{"formula": "aqueous species Mn(NH₂OH)(H₂O)₅²⁺", "case": "octahedral, sextet, ligand bound by 1 O on N, protonated at amine N; ligand, in any protonation state: hydroxylamine", "xc": "ωB97M-V/SMD//B3LYP-D4 with no outer waters", "Wiberg bond order from Mn to the ligand's O on N": 0.24, "lowest Mn–OH2 Wiberg bond index": 0.13, "Mn–H₂O Wiberg bond order (highest value)": 0.15}